DFT results

Within r²SCAN+rVV10, a top Ga atom (originally bonded to 3 O) carrying 2 Me2amd (the surface has 2 H on its O atoms; Me2amd = N,N'-dimethylacetamidinate) on β-Ga₂O₃ (010), clean surface (1.37 nm² supercell) (remark: a state may be metastable; the surface is metastable, as it has a lower form) is found to have a Bader charge of the Ga atom of 1.86 e, a total Bader charge of the ligands of -0.91 e, an outward displacement of the Ga atom of 1.56 Å, a length of the Ga atom's shortest bond to the surface of 1.84 Å and a number of the Ga atom's remaining bonds to the surface of 2.